Relaxed structures from a DFT study of C on As's site in Ga3AlAs4 (P-43m)

They can include metastable forms and reference structures, such as a clean host or a free molecule. Learned potentials proposed many of the starting structures, and made any amorphous part.

A periodic cell (Al6As23CGa18, charge -1), relaxed in r2SCAN with forces of up to 0.11 eV/Å left:
48
Lattice="-5.6712 -5.6712 5.6712 -5.6712 5.6712 5.6712 -5.6712 0 -11.3425" pbc="T T T"
As -7.014 -1.344 -9.944
Ga -8.478 -0.051 -8.446
As -7.017 1.436 -7.141
As -9.906 -1.489 -7.013
Al -11.338 -0.013 -5.672
Al -5.713 -0.041 -5.674
Ga -8.473 2.847 -5.708
Al -11.1 -5.437 -5.431
Ga -8.746 -3.086 -5.44
C -9.939 -4.281 -4.275
As -7.161 -1.492 -4.285
As -9.923 1.428 -4.256
As -12.682 -1.485 -4.238
As -4.276 1.413 -4.247
Ga -11.103 -3.085 -3.082
Ga -5.695 -2.838 -2.846
Ga -14.131 -0.047 -2.831
Ga -8.507 -0.023 -2.842
Ga -2.814 0.022 -2.8
Ga -11.373 2.848 -2.807
As -9.95 -1.493 -1.496
As -9.917 4.331 -1.486
As -4.257 -1.413 -1.414
As -12.821 1.435 -1.367
As -7.088 1.421 -1.422
As -15.609 -1.34 -1.346
Al -11.36 -0.046 -0.065
Ga -8.514 -2.847 -0.03
Al -5.663 0.02 0.022
Ga -8.513 2.885 -0.045
As -7.086 -1.432 1.411
As -12.824 -1.346 1.421
As -9.94 1.422 1.359
As -7.082 4.281 1.413
As -4.234 1.419 1.47
Ga -14.42 0.226 2.588
Ga -11.379 -2.794 2.817
Ga -8.512 0.017 2.808
Ga -5.662 -2.845 2.856
Ga -5.658 2.885 2.872
As -12.829 1.386 4.175
As -7.015 -4.282 4.326
As -9.922 -1.413 4.251
As -7.082 1.424 4.252
Al -11.358 0.031 5.632
Ga -8.481 -2.839 5.674
Ga -8.467 2.876 5.682
As -9.895 1.414 7.081

A periodic cell (Al6As23CGa18, charge +1), relaxed in r2SCAN with forces of up to 0.21 eV/Å left:
48
Lattice="-5.6712 -5.6712 5.6712 -5.6712 5.6712 5.6712 -5.6712 0 -11.3425" pbc="T T T"
Al -5.565 0.047 -10.918
As -7.228 1.475 -7.025
Ga -8.209 -2.582 -5.952
Al -5.695 0.147 -5.721
Ga -8.573 2.912 -5.652
Al -11.368 -0.024 -5.596
As -7.01 -1.372 -4.27
As -12.653 -1.559 -4.175
As -9.947 1.45 -4.246
C -10.32 -4.949 -3.581
Ga -11.419 2.92 -2.954
Ga -11.216 -3.25 -2.861
Ga -8.544 -0.008 -2.867
Ga -14.145 -0.087 -2.835
Ga -2.784 0.034 -2.746
As -10.235 4.873 -2.032
As -9.896 -1.545 -1.528
As -12.689 1.389 -1.465
As -7.042 1.396 -1.487
As -4.247 -1.404 -1.427
As -15.643 -1.288 -1.289
Al -11.264 -0.086 -0.107
Ga -8.462 -2.82 -0.016
Al -5.646 0.001 0.03
Ga -8.22 2.606 0.225
As -9.867 -4.236 1.427
As -7.042 -1.45 1.434
As -12.725 -1.371 1.362
As -1.586 -1.447 1.359
As -9.935 1.376 1.381
As -4.274 1.465 1.455
As -7.053 4.304 1.453
Ga -14.047 0.326 2.503
Ga -11.303 -2.783 2.799
Ga -8.459 -0.024 2.839
Ga -11.294 2.854 2.824
Ga -5.67 -2.934 2.866
Ga -2.873 0.006 2.852
Ga -5.642 2.884 2.938
As -12.724 1.452 4.205
As -9.889 -1.427 4.257
As -4.313 -1.434 4.268
As -7.079 1.402 4.278
As -6.991 -4.295 4.415
Al -11.331 -0.01 5.617
Ga -8.578 2.782 5.63
Ga -8.471 -2.832 5.698
As -9.914 1.351 7.086

A periodic cell (Al12As47CGa36, charge -1), relaxed in r2SCAN:
96
Lattice="5.6712 11.3425 5.6712 5.6712 5.6712 -11.3425 -5.6712 11.3425 -5.6712" pbc="T T T"
Ga -0.007 14.202 -14.17
As 1.431 15.657 -12.82
Ga 2.862 8.506 -11.352
Al 5.656 11.32 -11.355
Ga 2.819 14.206 -11.374
Al -0.015 16.994 -11.365
Ga 2.836 19.849 -11.372
Al -0.001 11.338 -11.335
As 4.321 9.853 -9.919
As 1.419 12.756 -9.914
As -1.423 15.588 -9.917
As 4.249 15.601 -9.932
As 1.407 18.421 -9.946
As 4.255 21.261 -9.934
Ga 5.904 8.262 -8.75
Ga 2.865 5.653 -8.502
Ga -2.832 11.325 -8.476
Ga 2.881 11.301 -8.524
Ga -0.039 14.155 -8.463
Ga 5.68 14.177 -8.517
Ga 2.82 17.012 -8.511
Ga 0.001 19.836 -8.512
Ga 5.674 19.842 -8.511
Ga 2.839 22.68 -8.511
As 4.321 7.093 -7.157
As 7.071 9.852 -7.165
As 1.428 9.916 -7.095
As 4.263 12.754 -7.095
As 1.404 15.594 -7.076
As 7.091 15.599 -7.081
As 4.25 18.422 -7.088
As 1.409 21.267 -7.087
As 7.086 21.263 -7.085
As 4.257 24.098 -7.088
As -1.484 12.762 -7.019
Al 0.008 5.667 -5.671
Ga -2.829 8.531 -5.678
Ga 2.88 8.484 -5.708
Al -0.02 11.321 -5.685
Al 5.694 11.303 -5.72
Ga 2.83 14.165 -5.671
Ga 8.552 14.212 -5.664
Al 5.681 17.021 -5.664
Ga 2.818 19.832 -5.669
Al -0.049 16.975 -5.648
Al -5.437 11.573 -5.437
Ga -3.079 13.933 -5.44
As 1.427 7.086 -4.251
As 4.266 9.924 -4.266
C -4.274 12.738 -4.274
As 1.396 12.751 -4.263
As 7.106 12.75 -4.286
As -1.494 15.523 -4.273
As 4.255 15.597 -4.261
As 9.998 15.661 -4.278
As 7.109 18.427 -4.25
As 4.244 21.258 -4.255
As -1.479 9.986 -4.241
As 1.385 18.422 -4.236
Ga -3.079 11.567 -3.078
Ga -0.031 8.536 -2.853
Ga 2.831 11.341 -2.851
Ga 5.673 14.161 -2.854
Ga -0.009 2.835 -2.808
Ga 2.819 5.629 -2.791
Ga -0.03 14.178 -2.835
Ga -2.831 16.992 -2.831
Ga 2.831 17.01 -2.832
Ga 5.675 19.84 -2.843
Ga 0.006 19.883 -2.79
As -1.49 12.737 -1.489
As -1.424 7.091 -1.425
As 4.247 7.082 -1.409
As 1.411 9.929 -1.421
As 4.253 12.752 -1.421
As 1.408 15.59 -1.416
As 7.086 15.585 -1.426
As -1.413 18.428 -1.411
As 4.254 18.427 -1.413
As 1.422 4.185 -1.348
As 1.392 21.332 -1.345
Ga 2.826 8.505 0.009
Al 5.676 11.349 0.008
Al -0.039 11.354 -0.039
Ga 2.831 14.171 0.003
Ga 8.499 14.167 0.005
Al 0.009 17.019 0.01
As 1.41 7.069 1.41
As 4.261 9.928 1.42
As 1.417 12.737 1.417
As 7.089 12.753 1.437
As 4.258 15.591 1.416
As 1.418 18.448 1.419
Ga 2.828 17.012 2.827
Ga 2.872 11.342 2.872
As 4.32 12.733 4.321

A periodic cell (Al6As23CGa18, charge -1), relaxed in HSE06 with forces of up to 0.14 eV/Å left:
48
Lattice="-5.6712 -5.6712 5.6712 -5.6712 5.6712 5.6712 -5.6712 0 -11.3425" pbc="T T T"
As -7.014 -1.344 -9.944
Ga -8.478 -0.051 -8.446
As -7.017 1.436 -7.141
As -9.906 -1.489 -7.013
Al -11.338 -0.013 -5.672
Al -5.713 -0.041 -5.674
Ga -8.473 2.847 -5.708
Al -11.1 -5.437 -5.431
Ga -8.746 -3.086 -5.44
C -9.939 -4.281 -4.275
As -7.161 -1.492 -4.285
As -9.923 1.428 -4.256
As -12.682 -1.485 -4.238
As -4.276 1.413 -4.247
Ga -11.103 -3.085 -3.082
Ga -5.695 -2.838 -2.846
Ga -14.131 -0.047 -2.831
Ga -8.507 -0.023 -2.842
Ga -2.814 0.022 -2.8
Ga -11.373 2.848 -2.807
As -9.95 -1.493 -1.496
As -9.917 4.331 -1.486
As -4.257 -1.413 -1.414
As -12.821 1.435 -1.367
As -7.088 1.421 -1.422
As -15.609 -1.34 -1.346
Al -11.36 -0.046 -0.065
Ga -8.514 -2.847 -0.03
Al -5.663 0.02 0.022
Ga -8.513 2.885 -0.045
As -7.086 -1.432 1.411
As -12.824 -1.346 1.421
As -9.94 1.422 1.359
As -7.082 4.281 1.413
As -4.234 1.419 1.47
Ga -14.42 0.226 2.588
Ga -11.379 -2.794 2.817
Ga -8.512 0.017 2.808
Ga -5.662 -2.845 2.856
Ga -5.658 2.885 2.872
As -12.829 1.386 4.175
As -7.015 -4.282 4.326
As -9.922 -1.413 4.251
As -7.082 1.424 4.252
Al -11.358 0.031 5.632
Ga -8.481 -2.839 5.674
Ga -8.467 2.876 5.682
As -9.895 1.414 7.081

A periodic cell (Al6As23CGa18, net moment 1 μB), relaxed in HSE06 with forces of up to 0.12 eV/Å left:
48
Lattice="-5.6712 -5.6712 5.6712 -5.6712 5.6712 5.6712 -5.6712 0 -11.3425" pbc="T T T"
As -7.03 -1.339 -9.935
Ga -8.494 -0.059 -8.441
As -7.034 1.449 -7.137
As -9.921 -1.48 -7.004
Al -5.728 -0.045 -5.668
Ga -8.488 2.843 -5.696
Al -11.12 -5.434 -5.42
Ga -8.762 -3.092 -5.434
C -9.951 -4.278 -4.267
As -7.183 -1.482 -4.28
As -12.693 -1.476 -4.231
As -9.939 1.439 -4.25
As -4.294 1.417 -4.243
Ga -11.114 -3.087 -3.074
Ga -5.711 -2.843 -2.843
Ga -14.148 -0.058 -2.824
Ga -8.527 -0.018 -2.839
Ga -2.827 0.02 -2.79
Ga -11.384 2.845 -2.802
As -7.173 -4.282 -1.493
As -9.963 -1.487 -1.493
As -9.93 4.341 -1.483
As -4.278 -1.406 -1.41
As -12.838 1.447 -1.361
As -7.108 1.431 -1.42
As -15.625 -1.331 -1.331
Al -11.376 -0.053 -0.059
Ga -8.528 -2.856 -0.025
Al -5.685 0.023 0.022
Ga -8.529 2.885 -0.04
As -7.099 -1.427 1.416
As -12.839 -1.341 1.428
As -9.955 1.426 1.365
As -7.097 4.29 1.419
As -4.25 1.427 1.477
Ga -14.434 0.226 2.59
Ga -11.39 -2.796 2.824
Ga -8.517 0.015 2.818
Ga -5.678 -2.853 2.862
Ga -5.672 2.887 2.879
As -7.033 -4.279 4.332
As -9.935 -1.402 4.258
As -7.095 1.433 4.259
Al -11.375 0.033 5.636
Ga -8.496 -2.841 5.681
Al -5.681 -0.005 5.68
Ga -8.484 2.876 5.685
As -9.905 1.422 7.09

A periodic cell (Al6As23CGa18, charge +1), relaxed in HSE06:
48
Lattice="-5.6712 -5.6712 5.6712 -5.6712 5.6712 5.6712 -5.6712 0 -11.3425" pbc="T T T"
Al -5.559 0.048 -10.913
As -7.231 1.483 -7.028
Ga -8.204 -2.57 -5.967
Al -5.702 0.147 -5.731
Ga -8.582 2.925 -5.663
Al -11.378 -0.025 -5.585
As -7.013 -1.367 -4.271
As -9.945 1.453 -4.251
As -12.647 -1.567 -4.162
C -10.308 -4.944 -3.58
Ga -11.424 2.913 -2.956
Ga -11.21 -3.254 -2.859
Ga -8.551 -0.01 -2.867
Ga -14.15 -0.09 -2.841
Ga -2.792 0.046 -2.741
As -10.246 4.87 -2.04
As -7.054 -4.213 -1.462
As -9.905 -1.545 -1.53
As -12.69 1.38 -1.466
As -7.04 1.39 -1.492
As -4.242 -1.409 -1.421
As -15.659 -1.273 -1.299
Al -11.262 -0.087 -0.102
Ga -8.47 -2.817 -0.016
Al -5.639 0.005 0.029
Ga -8.202 2.597 0.236
As -9.878 -4.242 1.419
As -12.725 -1.378 1.359
As -7.035 -1.45 1.426
As -1.582 -1.445 1.355
As -9.93 1.376 1.385
As -4.262 1.464 1.453
As -7.057 4.316 1.462
Ga -14.046 0.316 2.511
Ga -11.299 -2.782 2.802
Ga -8.455 -0.031 2.839
Ga -11.293 2.857 2.823
Ga -5.676 -2.932 2.87
Ga -2.87 0.004 2.856
Ga -5.638 2.885 2.932
As -9.886 -1.428 4.264
As -4.326 -1.424 4.271
As -7.074 1.399 4.274
As -6.981 -4.309 4.42
Al -11.334 -0.011 5.615
Ga -8.576 2.773 5.637
Ga -8.458 -2.832 5.696
As -9.927 1.348 7.09

A periodic cell (Al6As23CGa18, charge -1), relaxed in DD-RSH-CAM with forces of up to 0.15 eV/Å left:
48
Lattice="-5.6712 -5.6712 5.6712 -5.6712 5.6712 5.6712 -5.6712 0 -11.3425" pbc="T T T"
As -7.01 -1.34 -9.949
Ga -8.478 -0.052 -8.446
As -7.013 1.432 -7.137
As -9.91 -1.484 -7.008
Al -11.338 -0.012 -5.671
Al -5.713 -0.039 -5.673
Ga -8.473 2.846 -5.709
Al -11.101 -5.436 -5.43
Ga -8.746 -3.087 -5.44
C -9.943 -4.285 -4.278
As -7.157 -1.488 -4.29
As -9.926 1.424 -4.259
As -4.28 1.409 -4.251
As -12.678 -1.481 -4.243
Ga -11.103 -3.085 -3.082
Ga -5.695 -2.838 -2.846
Ga -14.131 -0.048 -2.832
Ga -8.508 -0.024 -2.842
Ga -2.814 0.021 -2.8
Ga -11.373 2.848 -2.807
As -9.954 -1.488 -1.491
As -9.921 4.336 -1.481
As -4.262 -1.408 -1.409
As -12.816 1.431 -1.364
As -7.084 1.417 -1.419
As -15.614 -1.336 -1.341
Al -11.361 -0.045 -0.064
Ga -8.514 -2.848 -0.031
Al -5.663 0.021 0.022
Ga -8.513 2.884 -0.045
As -7.082 -1.428 1.407
As -12.82 -1.342 1.416
As -9.943 1.417 1.356
As -7.077 4.285 1.408
As -4.238 1.415 1.467
Ga -14.42 0.225 2.588
Ga -11.379 -2.794 2.817
Ga -8.512 0.016 2.808
Ga -5.662 -2.844 2.856
Ga -5.658 2.885 2.872
As -12.825 1.382 4.178
As -7.011 -4.286 4.33
As -9.927 -1.408 4.256
As -7.078 1.42 4.256
Al -11.358 0.032 5.632
Ga -8.481 -2.839 5.674
Ga -8.467 2.875 5.682
As -9.899 1.41 7.077

A periodic cell (Al6As23CGa18, net moment 1 μB), relaxed in DD-RSH-CAM with forces of up to 0.15 eV/Å left:
48
Lattice="-5.6712 -5.6712 5.6712 -5.6712 5.6712 5.6712 -5.6712 0 -11.3425" pbc="T T T"
As -7.025 -1.335 -9.94
Ga -8.494 -0.06 -8.441
As -7.03 1.444 -7.134
As -9.925 -1.475 -6.998
Al -5.729 -0.044 -5.668
Ga -8.488 2.842 -5.697
Al -11.121 -5.433 -5.419
Ga -8.762 -3.093 -5.434
C -9.955 -4.282 -4.271
As -7.179 -1.478 -4.285
As -9.942 1.435 -4.253
As -12.688 -1.472 -4.235
As -4.298 1.413 -4.247
Ga -11.114 -3.087 -3.074
Ga -5.71 -2.843 -2.843
Ga -14.148 -0.059 -2.824
Ga -8.527 -0.019 -2.84
Ga -2.827 0.019 -2.79
Ga -11.383 2.845 -2.802
As -9.968 -1.482 -1.488
As -9.935 4.346 -1.478
As -4.283 -1.401 -1.404
As -12.833 1.443 -1.358
As -7.103 1.427 -1.417
As -15.63 -1.326 -1.326
Al -11.376 -0.052 -0.058
Ga -8.528 -2.856 -0.026
Al -5.686 0.024 0.023
Ga -8.529 2.885 -0.04
As -7.094 -1.423 1.411
As -12.835 -1.337 1.424
As -9.958 1.422 1.361
As -7.093 4.294 1.414
As -4.254 1.423 1.474
Ga -14.434 0.225 2.59
Ga -11.39 -2.796 2.824
Ga -8.517 0.014 2.818
Ga -5.677 -2.853 2.862
Ga -5.672 2.887 2.879
As -12.84 1.385 4.182
As -7.029 -4.283 4.335
As -9.939 -1.397 4.263
As -7.091 1.429 4.262
Al -11.375 0.034 5.637
Ga -8.496 -2.842 5.68
Al -5.681 -0.004 5.681
Ga -8.484 2.876 5.684
As -9.909 1.418 7.087

A periodic cell (Al6As23CGa18, charge +1), relaxed in DD-RSH-CAM:
48
Lattice="-5.6712 -5.6712 5.6712 -5.6712 5.6712 5.6712 -5.6712 0 -11.3425" pbc="T T T"
Al -5.555 0.048 -10.909
As -7.227 1.484 -7.026
Ga -8.222 -2.59 -5.945
Al -5.697 0.144 -5.733
Ga -8.585 2.927 -5.664
Al -11.378 -0.025 -5.582
As -7.009 -1.366 -4.273
As -9.947 1.451 -4.251
As -12.64 -1.568 -4.16
C -10.303 -4.945 -3.586
Ga -11.205 -3.254 -2.862
Ga -8.55 -0.011 -2.869
Ga -11.421 2.911 -2.945
Ga -14.148 -0.092 -2.842
Ga -2.789 0.048 -2.737
As -10.236 4.876 -2.04
As -7.052 -4.214 -1.456
As -9.907 -1.546 -1.532
As -12.692 1.373 -1.455
As -7.041 1.388 -1.493
As -4.245 -1.405 -1.418
As -15.665 -1.264 -1.296
Al -11.259 -0.092 -0.104
Ga -8.471 -2.815 -0.013
Al -5.639 0.007 0.028
Ga -8.227 2.622 0.206
As -9.878 -4.247 1.418
As -12.719 -1.379 1.357
As -7.031 -1.446 1.425
As -1.579 -1.445 1.355
As -9.934 1.379 1.371
As -4.265 1.464 1.453
As -7.063 4.32 1.454
Ga -14.035 0.324 2.502
Ga -11.298 -2.784 2.802
Ga -8.459 -0.027 2.834
Ga -11.292 2.856 2.822
Ga -5.676 -2.935 2.869
Ga -2.872 0.001 2.86
Ga -5.641 2.892 2.931
As -9.887 -1.426 4.265
As -4.331 -1.429 4.281
As -7.069 1.394 4.274
As -6.973 -4.313 4.43
Al -11.335 -0.013 5.614
Ga -8.575 2.77 5.635
Ga -8.457 -2.832 5.698
As -9.929 1.342 7.088
